amorphous InGaZnO4 (cooled at 270 K/ps), O atom (bonded to 2 Ga and 1 Zn; 2.48 Å from the defect) at an O vacancy holding two H (charge 0; as two H on metals; the missing O was bonded to 1 In, 1 Ga and 2 Zn; nearest metals Ga at 1.8 Å, Zn at 2.0 Å, In at 2.2 Å, Zn at 2.3 Å and In at 3.6 Å) by r²SCAN (remark: not checked against measurements; a learned potential made the glass; with the core hole its sign may differ) → initial-state O 1s core-level binding energy shift relative to the O average in the defect-free film 0.48 eV, initial-state ΔBE(O 1s) vs. the same atom without the defect 0.01 eV